Calculated properties

According to HSE06 hybrid DFT, a Ge dangling bond back-bonded to three O atoms near the GeO<sub>2</sub>/Ge(111) interface (5.9 Å into the amorphous GeO2 from interface 2, Fermi level at the VBM of Ge, against H2 molecules) (remark: one site in one model; its depth differs with its charge; not checked against measurements) has a formation energy from the H-passivated site (charge +1) of 0.93 eV.
At the r2SCAN meta-GGA level, an In dangling bond (back-bonded to two As and one O) near the Al<sub>2</sub>O<sub>3</sub>/In-terminated InAs(001) interface (0.5 Å into the InAs from interface 2, the lower cation-terminated (001) face of InAs against Al2O3, Fermi level at the VBM of InAs, against H2 molecules) (remark: one site in one model; a nearby site is lower; a lower state of another sort isn't counted; not checked against measurements) shows a formation energy from the H-passivated site (charge +1) of -0.68 eV.